First-principles data

Compound & Symmetry & Case & Functional & Result \\
\hline
monoclinic Sn$_2$Pb$_2$Se$_2$TeS & Cm & - & MACE-MPA-0 (machine-learned potential) & bulk elastic modulus 29 GPa \\
FeCd2 & Cmcm & on the lattice of FeZn2 & hybrid DFT (HSE06) & magnetic moment per atom 0.88 μB per atom \\